Calculated properties

1. the reaction CH2C* → CH2* + C* on N-terminated ε-TaN(10-11): harmonic transition-state theory on rev-vdW-DF2 (remark: this method missed its lab check on barriers) log10 k_f(200 °C) in s⁻¹ -7.9, log10 k_f(300 °C) in s⁻¹ -4.2, log10 k_f(400 °C) in s⁻¹ -1.6, log10 of the reverse rate coefficient in s⁻¹ per surface site at 300 °C, for unit coverages of the reacting species -1.4
2. the reaction CHCHC(CC)CHCHCC* → CCHC(CC)CHCHCC* + H* on Ru(0001): harmonic transition-state theory on rev-vdW-DF2 (remark: this method missed its lab check on barriers) log10 k_f(200 °C) in s⁻¹ 8.8, log10 k_f(300 °C) in s⁻¹ 9.6, log10 k_f(400 °C) in s⁻¹ 10.2, log10 of the reverse rate coefficient in s⁻¹ per surface site at 300 °C, for unit coverages of the reacting species 6.3
3. dissociation step *CH3OH → *CH3 + *OH on F/Mo(110) with 10.7 F atoms per nm² already on the surface, in-plane cell area 1.12 nm²: harmonic transition-state theory on optB88-vdW//rev-vdW-DF2 (remark: the same calculation in rev-vdW-DF2 missed its lab check on clean surfaces' barriers; the layer rearranges into a lower form than its reference; the layer has a lower arrangement that the search missed; counts from the reactant's rearranged layer; the top may be too high, as its layer is in a higher form than the reactant's) log10 k_f(200 °C) in s⁻¹ 2.9, log10 k_f(300 °C) in s⁻¹ 4.9, log10 k_f(400 °C) in s⁻¹ 6.4
4. splitting of CH3NH2* into co-products CH3* and NH2* on the (111) face of iridium: harmonic transition-state theory on RPBE//rev-vdW-DF2 (remark: a stray imaginary mode, so a lower structure may lie near) log10 k_f(200 °C) in s⁻¹ -13.6, log10 k_f(300 °C) in s⁻¹ -8.8, log10 k_f(400 °C) in s⁻¹ -5.4, log10 of the reverse rate coefficient in s⁻¹ per surface site at 300 °C, for unit coverages of the reacting species -7.0, log10 of the reactive uptake coefficient per gas-surface collision at T = 300 °C -20.0
5. reaction Ru(chd)(CO)2* → Ru(CO)2* + chd* on Al-terminated RuAl(100), chd: 1,3-cyclohexadiene: harmonic transition-state theory on optB88-vdW//rev-vdW-DF2 (remark: the same calculation in rev-vdW-DF2 missed its lab check on barriers; no saddle was found on the path) log10 k_f(200 °C) in s⁻¹ 7.9, log10 k_f(300 °C) in s⁻¹ 8.9, log10 k_f(400 °C) in s⁻¹ 9.7, log10 of the reverse rate coefficient in s⁻¹ per surface site at 300 °C, for unit coverages of the reacting species 4.8
6. *CH2CHCHCHCHCHCC + *O → *CHCHCHCHCHCHCC + *OH on Cu(111): harmonic transition-state theory on rev-vdW-DF2 (remark: this method missed its lab check on barriers) log10 of the forward reaction rate per site in s⁻¹ at unit coverages and 200 °C 4.3, log10 of the forward reaction rate per site in s⁻¹ at unit coverages and 300 °C 5.8, log10 of the forward reaction rate per site in s⁻¹ at unit coverages and 400 °C 6.8, log10 of the reverse rate coefficient in s⁻¹ per surface site at 300 °C, for unit coverages of the reacting species 6.3
7. CC(O)CHCO(ads) → OCCHCO(ads) + C(ads) on Co(0001): harmonic transition-state theory on rev-vdW-DF2 (remark: this method missed its lab check on barriers) log10 k_f(200 °C) in s⁻¹ 6.8, log10 k_f(300 °C) in s⁻¹ 7.9, log10 k_f(400 °C) in s⁻¹ 8.6, log10 of the reverse rate coefficient in s⁻¹ per surface site at 300 °C, for unit coverages of the reacting species 6.5
8. fragmentation of adsorbed CH2NH2 into CH2 and NH2 adspecies on Si-terminated NbSi2(10-12): harmonic transition-state theory on RPBE//rev-vdW-DF2 log10 k_f(200 °C) in s⁻¹ 2.0, log10 k_f(300 °C) in s⁻¹ 4.1, log10 k_f(400 °C) in s⁻¹ 5.6, log10 of the reverse rate coefficient in s⁻¹ per surface site at 300 °C, for unit coverages of the reacting species -4.5
9. reaction SiClI3* → SiClI2* + I* on Si-terminated ZrSi2(021) (axes c < a < b): harmonic transition-state theory on r2SCAN+rVV10//rev-vdW-DF2 (remark: the same calculation in rev-vdW-DF2 missed its lab check on barriers; the path may rise further; only an estimate, as no saddle converged) log10 k_f(200 °C) in s⁻¹ 13.0, log10 k_f(300 °C) in s⁻¹ 12.9, log10 k_f(400 °C) in s⁻¹ 12.7, log10 of the reverse rate coefficient in s⁻¹ per surface site at 300 °C, for unit coverages of the reacting species -5.0, log10 of the reactive uptake coefficient per gas-surface collision at T = 300 °C 0.0
10. bond scission of adsorbed SiCl3CH3 that gives CH3* and SiCl3* on Si-terminated C54-type TiSi2(111): harmonic transition-state theory on RPBE//rev-vdW-DF2 (remark: the reactant is unbound in this method, so this means little) log10 k_f(200 °C) in s⁻¹ -11.6, log10 k_f(300 °C) in s⁻¹ -7.3, log10 k_f(400 °C) in s⁻¹ -4.2
11. reaction SiH3CH3* → CH3* + SiH3* on Si-terminated IrSi(011) (axes b < a < c) precovered with 3.2 (Cp) per nm², in-plane cell area 1.57 nm²: harmonic transition-state theory on optB88-vdW//rev-vdW-DF2 (remark: the same calculation in rev-vdW-DF2 missed its lab check on clean surfaces' barriers; only an estimate, as no saddle converged) log10 k_f(200 °C) in s⁻¹ -11.9, log10 k_f(300 °C) in s⁻¹ -7.9, log10 k_f(400 °C) in s⁻¹ -5.1, log10 of the reverse rate coefficient in s⁻¹ per surface site at 300 °C, for unit coverages of the reacting species -16.8, decadic logarithm of the reactive sticking coefficient at 300 °C in the absence of blocking by the layer -19.6
12. reaction Al(CH3)2Cl2(a) → Al(CH3)2Cl(a) + Cl(a) on Al-terminated γ-TiAl(110): harmonic transition-state theory on rev-vdW-DF2 (remark: this method missed its lab check on barriers; no saddle was found on the path) log10 k_f(200 °C) in s⁻¹ 6.3, log10 k_f(300 °C) in s⁻¹ 7.3, log10 k_f(400 °C) in s⁻¹ 8.0, log10 of the reverse rate coefficient in s⁻¹ per surface site at 300 °C, for unit coverages of the reacting species 7.6
13. splitting of chemisorbed AlH2I into adsorbed AlHI and a hydrogen adatom on Al-terminated θ-CuAl2(001): harmonic transition-state theory on RPBE//rev-vdW-DF2 log10 k_f(200 °C) in s⁻¹ 11.1, log10 k_f(300 °C) in s⁻¹ 11.4, log10 k_f(400 °C) in s⁻¹ 11.7, log10 of the reverse rate coefficient in s⁻¹ per surface site at 300 °C, for unit coverages of the reacting species 12.0, log10 of the reactive uptake coefficient per gas-surface collision at T = 300 °C 0.0
14. *CH4 → *CH3 + *H on NiSi2(111) (Si-terminated): harmonic transition-state theory on rev-vdW-DF2 (remark: this method missed its lab check on barriers) log10 k_f(200 °C) in s⁻¹ -5.5, log10 k_f(300 °C) in s⁻¹ -2.8, log10 k_f(400 °C) in s⁻¹ -0.8, log10 of the reverse rate coefficient in s⁻¹ per surface site at 300 °C, for unit coverages of the reacting species -3.9, log10 of the reactive uptake coefficient per gas-surface collision at T = 300 °C -14.1
15. the reaction (CH3)2NNH2* → N(CH3)2* + NH2* on Rh(111) precovered with 6.0 N per nm², 1.01 nm² cell: harmonic transition-state theory on RPBE//rev-vdW-DF2 (remark: the layer has a lower arrangement that the search missed; the layer rearranges into a higher form than its reference, and a lower one may exist) log10 k_f(200 °C) in s⁻¹ 6.7, log10 k_f(300 °C) in s⁻¹ 8.0, log10 k_f(400 °C) in s⁻¹ 9.0, log10 of the reverse rate coefficient in s⁻¹ per surface site at 300 °C, for unit coverages of the reacting species 5.1
16. reaction Sc(cyclo[CCHCHCHCH])CpCl* → ScCpCl* + cyclo[CCHCHCHCH]* on Al/Sc-terminated Al3Sc(111): harmonic transition-state theory on r2SCAN+rVV10//rev-vdW-DF2 (remark: the same calculation in rev-vdW-DF2 missed its lab check on barriers) log10 k_f(200 °C) in s⁻¹ 5.5, log10 k_f(300 °C) in s⁻¹ 6.8, log10 k_f(400 °C) in s⁻¹ 7.7, log10 of the reverse rate coefficient in s⁻¹ per surface site at 300 °C, for unit coverages of the reacting species 8.2
17. reaction Ru(acac)* → Ru* + acac* on Ru/Si-terminated CsCl-type RuSi(110), acac: acetylacetonate: harmonic transition-state theory on RPBE//rev-vdW-DF2 log10 k_f(200 °C) in s⁻¹ -3.3, log10 k_f(300 °C) in s⁻¹ -0.5, log10 k_f(400 °C) in s⁻¹ 1.5, log10 of the reverse rate coefficient in s⁻¹ per surface site at 300 °C, for unit coverages of the reacting species 12.9
18. loss of one H atom from adsorbed CH2CC to the Ni(111) surface, leaving CHCC* and H*: harmonic transition-state theory on rev-vdW-DF2 (remark: this method missed its lab check on barriers) log10 k_f(200 °C) in s⁻¹ 4.3, log10 k_f(300 °C) in s⁻¹ 5.8, log10 k_f(400 °C) in s⁻¹ 6.9, log10 of the reverse rate coefficient in s⁻¹ per surface site at 300 °C, for unit coverages of the reacting species 6.6
19. decomposition of chemisorbed or physisorbed SiHF to surface-bound SiH and F on Co/Si-terminated CoSi(100): harmonic transition-state theory on RPBE//rev-vdW-DF2 log10 k_f(200 °C) in s⁻¹ 6.3, log10 k_f(300 °C) in s⁻¹ 7.4, log10 k_f(400 °C) in s⁻¹ 8.3, log10 of the reverse rate coefficient in s⁻¹ per surface site at 300 °C, for unit coverages of the reacting species 9.1
20. *Al(C2H5)3Br → *Al(C2H5)3 + *Br on Al3Ta(110) (Al-terminated): harmonic transition-state theory on r2SCAN+rVV10//rev-vdW-DF2 (remark: the same calculation in rev-vdW-DF2 missed its lab check on barriers; the barrier may be too low, as DFT didn't follow the whole path) log10 k_f(200 °C) in s⁻¹ 8.0, log10 k_f(300 °C) in s⁻¹ 8.9, log10 k_f(400 °C) in s⁻¹ 9.5, log10 of the reverse rate coefficient in s⁻¹ per surface site at 300 °C, for unit coverages of the reacting species 5.3
21. fragmentation of adsorbed CHCC into CH and C2 adspecies on Al-terminated Al3Ti(110): harmonic transition-state theory on optB88-vdW//rev-vdW-DF2 (remark: the same calculation in rev-vdW-DF2 missed its lab check on barriers) log10 k_f(200 °C) in s⁻¹ -3.9, log10 k_f(300 °C) in s⁻¹ -0.9, log10 k_f(400 °C) in s⁻¹ 1.2, log10 of the reverse rate coefficient in s⁻¹ per surface site at 300 °C, for unit coverages of the reacting species 4.2
22. loss of one O atom from adsorbed CH2C(O)O to the Pt(111) surface, leaving CH2CO* and O*: harmonic transition-state theory on RPBE//rev-vdW-DF2 log10 k_f(200 °C) in s⁻¹ 3.6, log10 k_f(300 °C) in s⁻¹ 5.3, log10 k_f(400 °C) in s⁻¹ 6.5, log10 of the reverse rate coefficient in s⁻¹ per surface site at 300 °C, for unit coverages of the reacting species 4.1
23. reaction RhCp(CO)2* → Rh(CO)2* + (Cp)* on Si-terminated MnP-type RhSi(011) (axes b < a < c): harmonic transition-state theory on optB88-vdW//rev-vdW-DF2 (remark: the same calculation in rev-vdW-DF2 missed its lab check on barriers; the saddle is mainly another motion than the bond's breaking) log10 k_f(200 °C) in s⁻¹ 8.7, log10 k_f(300 °C) in s⁻¹ 9.3, log10 k_f(400 °C) in s⁻¹ 9.7, log10 of the reverse rate coefficient in s⁻¹ per surface site at 300 °C, for unit coverages of the reacting species -0.2, log10 of the reactive uptake coefficient per gas-surface collision at T = 300 °C 0.0
24. the reaction CH3CCHCCH2* → CH2CCHCCH2* + H* on Ni/Si-terminated NiSi(111): harmonic transition-state theory on r2SCAN+rVV10//rev-vdW-DF2 (remark: the same calculation in rev-vdW-DF2 missed its lab check on barriers) log10 k_f(200 °C) in s⁻¹ 2.5, log10 k_f(300 °C) in s⁻¹ 4.3, log10 k_f(400 °C) in s⁻¹ 5.6, log10 of the reverse rate coefficient in s⁻¹ per surface site at 300 °C, for unit coverages of the reacting species 2.0
25. reaction (Cp)* → CHCHCHCHCH* on N/Ti-terminated TiN(100): harmonic transition-state theory on r2SCAN+rVV10//rev-vdW-DF2 (remark: the same calculation in rev-vdW-DF2 missed its lab check on barriers) log10 k_f(200 °C) in s⁻¹ -12.7, log10 k_f(300 °C) in s⁻¹ -8.3, log10 k_f(400 °C) in s⁻¹ -5.3, log10 of the reverse rate constant in s⁻¹ at 300 °C 10.0
26. dissociation of adsorbed Cp into adsorbed cyclo[CCHCHCHCH] and an adsorbed H atom on the Si-terminated Mo3Si(110) surface: harmonic transition-state theory on r2SCAN+rVV10//rev-vdW-DF2 (remark: the same calculation in rev-vdW-DF2 missed its lab check on barriers) log10 k_f(200 °C) in s⁻¹ 3.4, log10 k_f(300 °C) in s⁻¹ 5.0, log10 k_f(400 °C) in s⁻¹ 6.2, log10 of the reverse rate coefficient in s⁻¹ per surface site at 300 °C, for unit coverages of the reacting species 4.9
27. SiHCl(ads) → SiCl(ads) + H(ads) on tetragonal MoSi2(110) (Mo/Si termination): harmonic transition-state theory on optB88-vdW//rev-vdW-DF2 (remark: the same calculation in rev-vdW-DF2 missed its lab check on barriers; the path may rise further; the barrier may be far too high, as the path may not begin at the reactant's lowest pose; only an estimate, as no saddle converged) log10 k_f(200 °C) in s⁻¹ 8.3, log10 k_f(300 °C) in s⁻¹ 9.2, log10 k_f(400 °C) in s⁻¹ 9.8, log10 of the reverse rate coefficient in s⁻¹ per surface site at 300 °C, for unit coverages of the reacting species 8.6
28. dissociation of Mo(NH3)(CO)5* into Mo(NH3)(CO)4* and CO* on Mo/N-terminated β-Mo2N(001): harmonic transition-state theory on optB88-vdW//rev-vdW-DF2 (remark: the same calculation in rev-vdW-DF2 missed its lab check on barriers; an earlier saddle may be higher; the saddle is mainly another motion than the bond's breaking) log10 k_f(200 °C) in s⁻¹ 7.5, log10 k_f(300 °C) in s⁻¹ 8.5, log10 k_f(400 °C) in s⁻¹ 9.1, log10 of the reverse rate coefficient in s⁻¹ per surface site at 300 °C, for unit coverages of the reacting species -0.5
29. reaction Ni(CH2CHCH2)(Cp)* + H* → Ni(CH2CHCH2)* + CpH* on Ni-terminated δ-Ni2Si(100) (axes b < a < c): harmonic transition-state theory on optB88-vdW//rev-vdW-DF2 (remark: the same calculation in rev-vdW-DF2 missed its lab check on barriers) log10 of the forward reaction rate per site in s⁻¹ at unit coverages and 200 °C 5.6, log10 of the forward reaction rate per site in s⁻¹ at unit coverages and 300 °C 6.9, log10 of the forward reaction rate per site in s⁻¹ at unit coverages and 400 °C 7.7, log10 of the reverse rate coefficient in s⁻¹ per surface site at 300 °C, for unit coverages of the reacting species 3.4
30. reaction Hf(cyclo[CCHCHCHCH])* → Hf* + cyclo[CCHCHCHCH]* on Si-terminated HfSi(210) (axes b < c < a): harmonic transition-state theory on rev-vdW-DF2 (remark: this method missed its lab check on barriers) log10 k_f(200 °C) in s⁻¹ -14.8, log10 k_f(300 °C) in s⁻¹ -9.9, log10 k_f(400 °C) in s⁻¹ -6.4, log10 of the reverse rate coefficient in s⁻¹ per surface site at 300 °C, for unit coverages of the reacting species 0.9
31. decomposition of chemisorbed or physisorbed AlH2I to surface-bound AlH2 and I on Al/Co-terminated CoAl(110): harmonic transition-state theory on optB88-vdW//rev-vdW-DF2 (remark: the same calculation in rev-vdW-DF2 missed its lab check on barriers; the saddle is mainly another motion than the bond's breaking) log10 k_f(200 °C) in s⁻¹ 3.5, log10 k_f(300 °C) in s⁻¹ 5.0, log10 k_f(400 °C) in s⁻¹ 6.0, log10 of the reverse rate coefficient in s⁻¹ per surface site at 300 °C, for unit coverages of the reacting species 4.1, log10 of the reactive uptake coefficient per gas-surface collision at T = 300 °C 0.0
32. decomposition of adsorbed CH3NH2 to adsorbed CH3 and adsorbed NH2 on Hf/N-terminated HfN(100): harmonic transition-state theory on rev-vdW-DF2 (remark: this method missed its lab check on barriers; the program warned about an electronic state) log10 k_f(200 °C) in s⁻¹ -1.5, log10 k_f(300 °C) in s⁻¹ 1.1, log10 k_f(400 °C) in s⁻¹ 3.0, log10 of the reverse rate coefficient in s⁻¹ per surface site at 300 °C, for unit coverages of the reacting species -9.3, log10 of the reactive uptake coefficient per gas-surface collision at T = 300 °C -5.3